DFT results

CaH2P2O7 (C2/c, No. 15), (0 1 0) surface plane, top layer 2 H, then 2 O and 2 O, from the bulk band edges
functional: HSE06
electron affinity: 1.60 eV

YAsTe (Pnma, No. 62), (1 0 2) surface plane, top layer half a layer of As, then Te, from the bulk band edges
functional: HSE06
electron affinity: 4.96 eV

wolframite InTaO4 (P2/c), (010) surface, ending in 2 O over In, from the bulk band edges
functional: r²SCAN
electron affinity: 2.99 eV

α-Ga4GeO8, (0 1 0) surface plane, top layer Ga4GeO8, then Ga4GeO8, from the bulk band edges
functional: HSE06
electron affinity: 3.86 eV

CaMg2F6 (C2/m, No. 12), (1 1 0) surface plane, top layer F, then F and Mg, from the bulk band edges
functional: r²SCAN
electron affinity: 1.28 eV

Bi2ZnF12 (P-1, No. 2), (0 1 0) surface plane, top layer half a layer of F, then Bi, half a layer of F and Zn, from the bulk band edges
functional: HSE06
electron affinity: 8.05 eV

Sr2La2Cr3MoO12 (C2/m), (11-3) surface, ending in 4 O over O, from the bulk band edges
functional: r²SCAN+U
electron affinity: 3.97 eV

Rb2NaMnO4 (P2_1/m, No. 11), (1 0 0) surface plane, top layer Na, then 2 O, from the bulk band edges
functional: HSE06
electron affinity: 0.98 eV